Simulation summary

| formula | system | method | remark | result |
|---|---|---|---|---|
| interstitial H near the HfO<sub>2</sub>/Si(001) interface | 3.7 Å into the Si from interface 1, the upper (001) face of Si against HfO2, bonded to 2 Si at charge +1, bonded to 1 Si at charge -1 | DFT-HSE06 | one site in one model; this method missed its lab check | A<sub>iso</sub>(29Si) of the atom with the highest spin population, q = 0 -143.5 MHz |
| Si dangling bond (backed by three O) near the interface of nitrided SiO2 on Si0.75Ge0.25(110) strained to Si | 6.1 Å into the amorphous SiO2 from interface 1 | DFT-HSE06 | one site in one model; this method missed its lab check | A<sub>iso</sub>(29Si) of the atom with the highest spin population, q = 0 -1088.1 MHz |
| an O vacancy near the interface of HfO2/SiO2 on Si0.75Ge0.25(001) strained to Si | 0.1 Å into the amorphous SiO2 from interface 1, the upper (001) face of Si0.75Ge0.25 against SiO2, at a site bonded to 2 Si | DFT-HSE06 | one site in one model; this method missed its lab check | A<sub>iso</sub>(29Si) of the atom with the highest spin population, q = -1 -416.2 MHz |
| V_N near the Si<sub>4</sub>O<sub>5</sub>N<sub>2</sub>/Si(001) interface | 4.1 Å into the amorphous Si4O5N2 from interface 1, at a site bonded to 3 Si | DFT-HSE06 | one site in one model; this method missed its lab check | A<sub>iso</sub>(29Si) of the atom with the highest spin population, q = 0 -1037.8 MHz |
| an O vacancy near the interface of nitrided SiO2 on the polar faces of 4H-SiC | 0.6 Å into the amorphous SiO2 from interface 2, the C face, (000-1), of 4H-SiC against nitrided SiO2, at a site bonded to 1 C + 1 Si | DFT-HSE06 | one site in one model; this method missed its lab check | A<sub>iso</sub>(29Si) of the atom with the highest spin population, q = -1 -990.0 MHz |
| V_N near the Si<sub>2</sub>N<sub>2</sub>O/Si(001) interface | 4.6 Å into the amorphous Si2N2O from interface 2, at a site bonded to 3 Si | DFT-HSE06 | one site in one model; this method missed its lab check | A<sub>iso</sub>(29Si) of the atom with the highest spin population, q = 0 -892.3 MHz |
| a Si dangling bond (backed by two Si and one O) near the interface of HfO2/SiO2 on Si(001) | 0.6 Å into the Si from interface 1, the upper (001) face of Si against SiO2 | DFT-HSE06 | one site in one model; this method missed its lab check | A<sub>iso</sub>(29Si) of the atom with the highest spin population, q = 0 -464.3 MHz |
| interstitial H near the Si<sub>0.5</sub>Ge<sub>0.5</sub>/Si(001) interface, with the Si<sub>0.5</sub>Ge<sub>0.5</sub> pseudomorphic | 4.2 Å into the Si0.5Ge0.5 from interface 1, bonded to 2 Si at charge +1, bonded to 1 Si at charge -1 | DFT-HSE06 | one site in one model; this method missed its lab check | A<sub>iso</sub>(29Si) of the atom with the highest spin population, q = 0 -120.5 MHz |
| N vacancy near the Si<sub>3</sub>N<sub>4</sub>/GaN interface, polar faces of GaN | 5.3 Å into the amorphous Si3N4 from interface 2, the N face, (000-1), of GaN against Si3N4, at a site bonded to 3 Si | DFT-HSE06 | one site in one model; this method missed its lab check | A<sub>iso</sub>(29Si) of the atom with the highest spin population, q = 0 -633.9 MHz |
| interstitial H near the SiO<sub>2</sub>/Si(110) interface | 0.0 Å into the Si from interface 2, bonded to 1 O at charge +1, bonded to 1 Si at charge -1 | DFT-HSE06 | one site in one model; this method missed its lab check | A<sub>iso</sub>(29Si) of the atom with the highest spin population, q = 0 -272.2 MHz |
| oxygen vacancy near the SiO<sub>2</sub>/GaN(1-100) interface | 4.3 Å into the amorphous SiO2 from interface 2, at a site bonded to 2 Si | DFT-HSE06 | one site in one model; this method missed its lab check | A<sub>iso</sub>(29Si) of the atom with the highest spin population, q = +1 -1135.9 MHz |
| interstitial H near the interface of Si3N4 on Si(001) | 8.5 Å into the Si from interface 1, bonded to 2 Si at charge +1, bonded to 1 Si at charge -1 | DFT-HSE06 | one site in one model; this method missed its lab check | A<sub>iso</sub>(29Si) of the atom with the highest spin population, q = 0 -110.0 MHz |
| Ga dangling bond (backed by three N) with Si in place of the Ga near the interface of SiO2 on the polar faces of Al0.25Ga0.75N | 0.6 Å into the Al0.25Ga0.75N from interface 1, the metal face, (0001), of Al0.25Ga0.75N against SiO2 | DFT-HSE06 | one site in one model; this method missed its lab check | A<sub>iso</sub>(29Si) of the atom with the highest spin population, q = +1 -851.5 MHz |
| vacant N site near the interface of SiO<sub>2</sub> on Si<sub>3</sub>N<sub>4</sub> | 4.6 Å into the amorphous Si3N4 from interface 1, at a site bonded to 3 Si | DFT-HSE06 | one site in one model; this method missed its lab check | A<sub>iso</sub>(29Si) of the atom with the highest spin population, q = 0 -1085.4 MHz |
| Si vacancy close to the interface of a Si<sub>0.75</sub>Ge<sub>0.25</sub> epilayer pseudomorphically strained to Si(001) | 4.8 Å into the Si from interface 1, at a site bonded to 4 Si | DFT-HSE06 | one site in one model; this method missed its lab check | A<sub>iso</sub>(29Si) of the atom with the highest spin population, q = -1 -364.8 MHz |